First-principles data

formula	space group	system	theory	result
In8CdFe	C222, no. 21	shear strain of +3.6% between the [010] and [100] directions	DFT-PBEsol	density of states within about 0.2 eV of the Fermi energy 0.571 states/eV per atom; spin polarization P close to the Fermi level -29.48 %; highest spin magnetic moment among all atomic sites 1.759 μB; E(ε) − E(0) 1.344 meV/atom; stress in shear 0.407 GPa
Ni3PtSi4	Cmc2_1, no. 36	-0.8% uniaxial strain parallel to [010]	WC	theoretical band-gap energy 0.00 eV
GaAl	P4/mmm, no. 123	8 GPa	DFT-r2SCAN	volume 15.1 A^3/atom
β-InSe	-	(0001) biaxial strain, ε = -0.8%	PBE+D3(BJ)	strain component in the direction normal to (0001) 0.503 %